Relaxed structures from a DFT study of these cases:
- solid Ta(C8H16N2)(C5Me5)(NHtBu) (C8H16N2 has SMILES C=C([N-]C(C)C)[N-]C(C)C); molecular crystal
- gaseous Ta(C8H16N2)(C5Me5)(NHtBu) (C8H16N2 has SMILES C=C([N-]C(C)C)[N-]C(C)C)

They can include metastable forms, forms that only their symmetry keeps from distorting, and reference structures, such as a clean host or a free molecule. Many lattices were held, and may come from another functional.

The crystal (TaC22H41N3, net moment 4 μB), relaxed in rev-vdW-DF2 with the lattice free:
{"group": "P2_1/c", "cell": {"a": 11.018, "b": 13.807, "c": 17.304, "beta": 118.88}, "sites": [["C", "4e", 0.0067, 0.2019, 0.2035], ["C", "4e", 0.0394, 0.5859, 0.1937], ["C", "4e", 0.0757, 0.6287, 0.2773], ["C", "4e", 0.0798, 0.5705, 0.603], ["C", "4e", 0.0869, 0.1083, 0.3923], ["C", "4e", 0.1395, 0.0557, 0.6408], ["C", "4e", 0.143, 0.5155, 0.2071], ["C", "4e", 0.1941, 0.6063, 0.693], ["C", "4e", 0.1952, 0.5427, 0.7661], ["C", "4e", 0.2018, 0.5856, 0.3433], ["C", "4e", 0.2083, 0.6481, 0.0218], ["C", "4e", 0.2428, 0.5145, 0.2995], ["C", "4e", 0.2616, 0.5986, 0.4409], ["C", "4e", 0.3177, 0.1499, 0.0426], ["C", "4e", 0.3346, 0.6015, 0.6954], ["C", "4e", 0.3607, 0.6389, 0.0913], ["C", "4e", 0.3639, 0.0531, 0.8429], ["C", "4e", 0.3734, 0.197, 0.251], ["C", "4e", 0.4167, 0.2318, 0.0964], ["C", "4e", 0.42, 0.5418, 0.0818], ["C", "4e", 0.4793, 0.2201, 0.5444], ["C", "4e", 0.4952, 0.1818, 0.2508], ["H", "4e", 0.0222, 0.0719, 0.8994], ["H", "4e", 0.0582, 0.1674, 0.1694], ["H", "4e", 0.0596, 0.7396, 0.8394], ["H", "4e", 0.0631, 0.7061, 0.6994], ["H", "4e", 0.066, 0.1028, 0.4483], ["H", "4e", 0.0739, 0.6168, 0.5493], ["H", "4e", 0.0777, 0.0289, 0.5729], ["H", "4e", 0.0895, 0.235, 0.264], ["H", "4e", 0.0921, 0.1245, 0.6454], ["H", "4e", 0.093, 0.5449, 0.7633], ["H", "4e", 0.1001, 0.0046, 0.0907], ["H", "4e", 0.1254, 0.1821, 0.3931], ["H", "4e", 0.1469, 0.5907, 0.0307], ["H", "4e", 0.1649, 0.7184, 0.0266], ["H", "4e", 0.1724, 0.0578, 0.405], ["H", "4e", 0.1963, 0.6403, 0.955], ["H", "4e", 0.2086, 0.5512, 0.4669], ["H", "4e", 0.2192, 0.0333, 0.259], ["H", "4e", 0.2302, 0.178, 0.9812], ["H", "4e", 0.2442, 0.0727, 0.6517], ["H", "4e", 0.2505, 0.6736, 0.4581], ["H", "4e", 0.2736, 0.5694, 0.8314], ["H", "4e", 0.2752, 0.1129, 0.0807], ["H", "4e", 0.2821, 0.2232, 0.1925], ["H", "4e", 0.3347, 0.6462, 0.6426], ["H", "4e", 0.3362, 0.1188, 0.8675], ["H", "4e", 0.3557, 0.2123, 0.6091], ["H", "4e", 0.3582, 0.5259, 0.6868], ["H", "4e", 0.3601, 0.0188, 0.588], ["H", "4e", 0.3648, 0.1857, 0.3105], ["H", "4e", 0.3725, 0.5801, 0.4767], ["H", "4e", 0.3735, 0.096, 0.0246], ["H", "4e", 0.3971, 0.19, 0.4819], ["H", "4e", 0.4002, 0.0778, 0.7971], ["H", "4e", 0.4152, 0.5363, 0.0168], ["H", "4e", 0.4181, 0.6281, 0.759], ["H", "4e", 0.4186, 0.6977, 0.0795], ["H", "4e", 0.4505, 0.6607, 0.9175], ["H", "4e", 0.4522, 0.0186, 0.8995], ["H", "4e", 0.4611, 0.727, 0.4713], ["H", "4e", 0.4714, 0.0333, 0.3667], ["N", "4e", 0.1611, 0.7067, 0.7068], ["N", "4e", 0.3773, 0.6528, 0.1792], ["N", "4e", 0.4749, 0.6975, 0.3185], ["Ta", "4e", 0.2658, 0.6691, 0.2455]]}

A free molecule (22 C, 41 H, 3 N and 1 Ta atoms, net moment 1 μB), relaxed in rev-vdW-DF2:
67
pbc="F F F"
H -1.876 0.479 -3.935
H -2.556 -1.157 -3.371
H -0.256 0.972 2.508
H -1.182 -3.094 0.909
H -2.774 -3.736 0.425
H -2.626 -2.063 1.036
H -1.094 -3.061 -2.895
H -2.025 -4.288 -1.989
H -0.386 -3.836 -1.454
H -0.365 3.375 -0.84
H 1.328 2.942 -1.174
H 0.468 4.06 -2.265
H 0.835 2.592 -4.362
H 0.526 0.836 -4.239
H 1.864 1.574 -3.32
H -2.367 1.869 -0.363
H -3.878 1.816 0.589
H -3.017 0.306 0.177
H -2.954 -0.316 2.654
H -3.832 1.188 3.062
H -2.272 0.823 3.846
H -1.339 3.065 3.072
H -2.891 3.451 2.281
H -1.371 3.492 1.34
H 4.522 1.062 -0.51
H 3.269 2.303 -0.298
H 3.23 1.23 -1.714
H 3.489 1.648 2.771
H 1.778 1.637 3.222
H 2.304 2.536 1.784
H 2.562 -0.894 -2.424
H 1.914 -2.453 -1.886
H 3.641 -2.089 -1.665
H 0.452 -1.92 3.322
H 0.964 -0.321 3.897
H 2.11 -1.669 3.915
H 2.515 -3.765 1.156
H 1.193 -3.669 -0.024
H 0.846 -3.526 1.712
H -2.894 -2.06 -1.418
H -1.108 2.235 -2.9
C -1.897 -0.311 -3.187
N -0.749 0.869 1.616
N -1.077 -1.146 -0.994
N -0.272 0.79 -1.662
C -2.137 -2.838 0.427
C -1.319 -3.447 -1.89
C 0.356 3.159 -1.642
C 0.833 1.729 -3.676
C -2.883 1.359 0.465
C -2.834 0.75 2.899
C -1.914 2.961 2.136
C 3.444 1.272 -0.638
C 2.464 1.613 2.362
C 2.625 -1.654 -1.631
C 1.291 -1.209 3.335
C 1.562 -3.254 0.924
C -1.905 -2.342 -0.999
C -0.11 1.976 -2.489
C -2.089 1.478 1.767
C -1.138 -0.239 -2.064
C 2.632 0.279 0.137
C 2.27 0.391 1.517
C 2.336 -1.068 -0.28
C 1.748 -0.865 1.95
C 1.778 -1.774 0.845
Ta 0.238 -0.051 0.14

A free molecule (22 C, 41 H, 3 N and 1 Ta atoms, net moment 1 μB), relaxed in rev-vdW-DF2:
67
pbc="F F F"
H -0.408 -1.925 -3.846
H 1.185 -2.639 -3.209
H -1.146 -0.366 2.455
H 3.688 -2.732 0.648
H 2.058 -2.331 1.269
H 3.227 -1.033 0.931
H 3.092 -1.314 -2.819
H 4.27 -2.228 -1.836
H 3.916 -0.523 -1.451
H -3.247 0.047 -0.854
H -2.744 1.643 -1.457
H -3.912 0.675 -2.392
H -2.393 0.759 -4.502
H -0.66 0.368 -4.32
H -1.33 1.828 -3.549
H -1.854 -2.33 -0.569
H -1.865 -3.884 0.311
H -0.33 -3.013 0.041
H 0.126 -3.077 2.548
H -1.405 -3.958 2.82
H -1.081 -2.44 3.697
H -3.273 -1.458 2.821
H -3.605 -2.972 1.94
H -3.583 -1.414 1.064
H 3.43 3.065 -0.397
H 2.803 1.839 -1.522
H 3.651 1.337 -0.046
H 0.642 4.315 -1.512
H -0.806 3.335 -1.829
H 0.789 2.741 -2.327
H 3.398 0.839 2.094
H 2.129 0.324 3.223
H 2.77 1.981 3.298
H -2.681 2.48 1.299
H -2.274 3.381 -0.175
H -1.935 4.089 1.416
H -0.386 2.654 3.938
H -0.102 0.907 3.877
H -1.633 1.593 3.264
H 2.019 -2.925 -1.163
H -2.191 -1.038 -2.847
C 0.37 -1.93 -3.086
N -0.983 -0.811 1.548
N 1.188 -1.034 -0.917
N -0.7 -0.188 -1.672
C 2.858 -2.011 0.584
C 3.472 -1.469 -1.8
C -3.01 0.62 -1.763
C -1.54 0.778 -3.805
C -1.4 -2.887 0.265
C -0.953 -2.958 2.732
C -3.107 -1.992 1.87
C 2.947 2.074 -0.457
C 0.251 3.282 -1.535
C 2.484 1.166 2.608
C -1.931 3.145 0.842
C -0.544 1.751 3.323
C 2.348 -1.911 -0.851
C -1.861 -0.024 -2.534
C -1.603 -2.156 1.592
C 0.311 -1.102 -2.012
C 1.65 2.079 0.294
C 0.422 2.63 -0.197
C 1.442 1.639 1.64
C -0.562 2.537 0.839
C 0.072 1.916 1.968
Ta 0.034 0.25 0.195
